DFT results

At the r²SCAN+D3(BJ) level, As substituting for S in CsCu3S2 in P-3m1 (1 in 12) (remark: doubtful: the moment doesn't fit the electron count, so bands are partly filled on this k-mesh) shows a calculated widest gap near the Fermi level of 1.531 eV and a calculated gap between filled and empty levels of 0.000 eV.